zinc-blende GaAs, defect pair of a B-for-Ga substitution and a Mg-for-Ga substitution, charge -1, atom: As with 1 B at 2.13 Å, 2 Ga at 2.46 Å and 1 Mg at 2.56 Å, 2.1 Å from the defect
functional: r2SCAN ΔSCF
remark: such values missed their lab check; one k-point can split like atoms by about 0.3 eV
binding-energy shift of the As 3d photoemission peak from its position in the defect-free material: -0.44 eV
As 3d initial-state CLS vs. defect-free bulk: -0.52 eV
final-state term of the As 3d CLS (referenced to the defect-free bulk): 0.08 eV

Al2O3/In0.5Ga0.5As(110) stack, As atom (bonded to 1 F at 1.89 Å, 1 Ga at 2.41 Å and 1 In at 2.65 Å; bonded to the added F; 0.7 Å into the In0.5Ga0.5As from the interface) at an As dangling bond (backed by two Ga and one In) with added F (charge 0; 0.9 Å into the In0.5Ga0.5As from the interface) in a stack
functional: HSE06 ΔSCF
remark: atoms' shifts narrowly missed their lab check; one small model of the interface; the alloy is an ordered stand-in
As 3d CLS vs. the mean BE in the defect-free In0.5Ga0.5As interior: 1.39 eV

CuAu-I ordered InGaAs2 (P-4m2), Sn on In's site next to a vacancy of In, In and Ga in alternate (001) planes (the real alloy is mostly random), charge -2, atom: As with 2 Ga at 2.49 to 2.50 Å and 1 Sn at 2.61 Å, 2.2 Å from the defect
functional: HSE06 ΔSCF on r2SCAN geometries
remark: such values missed their lab check; one k-point can split like atoms by about 0.3 eV
binding-energy shift of the As 3d photoemission peak from its position in the defect-free material: -0.54 eV